Crystal; Space group; Functional; Isotropic shear modulus [GPa]; Isotropic Young's modulus [GPa]; Isotropic Poisson's ratio; Elastic constant C11 [GPa]; Elastic constant C12 [GPa]; Elastic constant C13 [GPa]; measured
LaPdBi; F-43m; LDA; 38.3; 100; 0.309; 154; 54.1; 54.1; Young's modulus 83 GPa (half-Heusler, polycrystal, PEM)